DFT (r2SCAN) gives a solute P atom at the [1-10] symmetric tilt CSL boundary Σ27(115) in fcc Cu (solute on the Cu site 1.0 Å away from the interface plane, boundary area of 1.00 nm² per solute atom) (remark: this method missed its lab check) a solute binding energy relative to a substitutional site in bulk Cu, negative if bound of -0.24 eV.
r2SCAN ΔSCF on r2SCAN+rVV10 geometries predicts that an O atom (in C5H5O3Ru; bonded to 2 O) of the adsorbed product of the step O-Ru(C5H5)* + O3 → O-Ru(C5H5O3)* (earlier: RuCp2 binds at O-H and loses Cp as CpH) on α-cristobalite SiO$_2$(101) with 4.9 Q³ silanols/nm² (at a coverage of 0.61/nm²) (remark: its lab check passed, but had no case like this; the product may have lower forms) has an O 1s BE shift from the substrate line (initial-state part only) of 2.84 eV.
RPBE//r2SCAN+rVV10 gives the reaction NH2(g) + H* → NH3(g) (abstraction by a radical) at a surface N atom on AlN(000-1) under H coverage (0.75 ML H (per top-layer atom), cell area 1.00 nm²) (remark: not checked against measurements) an initial-state adsorption energy ΔE$_{ads}$ (negative if energetically favourable) of -0.18 eV, an E$_{rxn}$ (non-interacting reactants to non-interacting products) of -0.22 eV, a net energy change for adsorption plus surface reaction, starting from separated reactants and excluding product desorption of -0.34 eV and a gaseous product desorption energy of 0.12 eV.
hybrid DFT (HSE06) gives the point defect Co$_\text{La}$ in A-La$_2$O$_3$ (charge 0, spin 2, about Cs symmetry, nucleus: La with 7 O at 2.36 to 2.73 Å, 3.9 Å from the atom with the most spin, mean of 2 alike) (remark: hardly checked against measurements for such a metal; the isotropic part lacks core polarization) a smallest-magnitude principal value of the ¹³⁹La hyperfine tensor of 2.63 MHz, an intermediate-magnitude principal value of the HFC tensor A(¹³⁹La) of 2.81 MHz and a principal ¹³⁹La hyperfine coupling of largest magnitude of 5.11 MHz.
LDA on r2SCAN+rVV10 geometries gives a (001)-oriented ferroelectric BaTiO$_3$ film (P4mm) sandwiched between short-circuited VN(001) electrodes (16 cation planes thick, ending in TiO2 below and BaO above, rock-salt VN strained to fit the film, abrupt single-domain model, polarized toward the top interface) (remark: the same calculation in HSE06 missed its lab check; carriers spilled into the film in r2SCAN+rVV10, so barriers and fields reflect a pinned band edge, not the interface) an electron Schottky barrier height with polarization pointing away from the interface of -0.18 eV, a conduction-band offset from the electrode Fermi level (P toward the interface) of -0.08 eV, a Schottky barrier for holes Φ$_{Bp}$ (P away from the contact) of 1.95 eV and a depth of the valence-band maximum below the electrode Fermi level (P toward the interface) of 1.86 eV.
rev-vdW-DF2 with HSE06 band edges predicts that Cr on Si's site in ZrSiO4 [I41/amd] (with the pure elements as reservoirs) (remark: not checked against measurements) has an E$_{form}$ (E$_F$ at midgap) of 3.59 eV and a favoured charge state with the Fermi energy at the middle of the band gap of 0.00 e.
r2SCAN on HSE06 geometries gives N on O's site next to Sc on Zr's site in monoclinic ZrO2 [P21/c] (charge -1, spin 1/2, on the O site with 4 Zr at a mean 2.21 Å, about C1 symmetry, nucleus: O with 4 Zr at 2.14 to 2.32 Å, 2.63 Å from the atom with the most spin) (remark: this charge is never the stable one; in a test radical the isotropic part was over 25% off the all-electron value) a ¹⁷O isotropic hyperfine coupling constant of -11.8 MHz and a ¹⁷O anisotropic hfi parameter (A∥ − a)/2 of -4.84 MHz.
PBEsol on HSE06 geometries gives a nearest-neighbor Ca$_\text{Hf}$–Nb$_\text{Hf}$ pair in baddeleyite-type HfO$_2$ (charge -2, spin 1/2, about C1 symmetry, nucleus: Ca with 7 O at 2.21 to 2.41 Å, part of the defect, 3.26 Å from the atom with the most spin) a C$_Q$(⁴³Ca) of -1.47 MHz and a local spin population from Voronoi analysis of 0.001 electrons.